Sb₃ScSe₂Te₄, nanosheet, on the lattice of Sb3GaSe2Te4 by GGA-PBE => avg. NN distance rNN 2.843 Å, geometric thickness (center to center of the outermost atoms) 7.146 Å, Sc-site bond length averaged over the 6 nearest neighbours 2.876 Å
TiTaNb₂Co₄ (space group No. 38), -0.8% uniaxial strain along [001] by GGA-PBEsol => DOS within ~0.2 eV of EF 0.916 states/eV per atom, strain energy Es 0.456 meV per atom, uniaxial tensile stress (negative in compression) -1.342 GPa